DFT results

LiO6PbVZr (R3, No. 146) by DD-RSH-CAM with spin-orbit coupling => calculated band gap 3.2 eV
trigonal dititanium carbide (R-3m, No. 166), spin-orbit: if heavy by isotropic Eliashberg theory in r2SCAN => superconducting temperature by isotropic Eliashberg theory in r2SCAN, with any correction for spin-orbit coupling 0.5 K
Ca3Mg6Si5 (P6_3/m, No. 176) by r2SCAN meta-GGA => bulk modulus 56 GPa
AcO4V (Pnma, No. 62) by HSE06 hybrid DFT => calculated least direct gap 5.40 eV
Au2InLi4Sn (P4/mmm, No. 123) by r2SCAN meta-GGA => width of the hyperbolic range of photon energy 0.00 eV, chroma C* 2, lightness L* 91, redness a* -2, yellowness b* -1, least plasma energy over polarisations 7.90 eV
GeLi (Cmcm, No. 63) by r2SCAN meta-GGA => energy above competing phases 42 meV/atom, states at Fermi level 0.22 per eV per atom
Ga2Ge6MnRu4 (I4_122, No. 98), double counting: fixed, bands: r2scan, kelvin: 600 by r2SCAN+DMFT at 600 K with a fixed double counting => resistivity's change with a tenth of the assumed scattering rate 19 %, paramagnet's electronic thermal conductivity at 600 K by DMFT 1.6 W/(m K)
CuAu-ordered In0.5Ga0.5P (P-4m2, No. 115), temperature: 300 by r2SCAN meta-GGA => lattice thermal conductivity along c at 300 K by the Boltzmann equation in r2SCAN 52.29 W/(m K)
PaOs2 (P63/mmc) by r2SCAN meta-GGA => bulk modulus 260 GPa
As6Hf4Ru7 (P2_1/m, No. 11) by r2SCAN meta-GGA => bulk modulus 188 GPa
Ge2Rh3Sb (P6/mmm, No. 191), (10-11)-oriented surface by r2SCAN+rVV10 (remark: perhaps lowered by a distortion) => surface energy 1.4 J/m2
Pb2ZrTiO6 (P4mm), (001) surface by r2SCAN meta-GGA => surface energy 0.7 J/m2
As3CuNaRb3Si (P-6, No. 174) by r2SCAN meta-GGA => calculated Kane energy of the transition across the least direct gap 0.00 eV
In7SnO12 (R-3) by r2SCAN meta-GGA => density 6.93 g/cm³, energy above competing phases 53 meV/atom
InGa3Sb4 (P-43m) by r2SCAN meta-GGA => formation energy -0.2 eV/atom
Sn2GeTe3 (Cmc21), temperature: 300 by Boltzmann equation in r2SCAN+rVV10 => mean lattice thermal conductivity at 300 K by the Boltzmann equation in r2SCAN 1.08 W/(m K), lattice thermal conductivity in its worst direction at 300 K by the Boltzmann equation in r2SCAN 0.52 W/(m K), ratio of the best direction's lattice thermal conductivity to the worst's at 300 K by the Boltzmann equation in r2SCAN 3.02, mean width of the phonons, as a share of their frequency, at 300 K by the Boltzmann equation in r2SCAN 1.86 %, share of the lattice thermal conductivity that is tunnelling between modes at 300 K by the Boltzmann equation in r2SCAN 9.61 %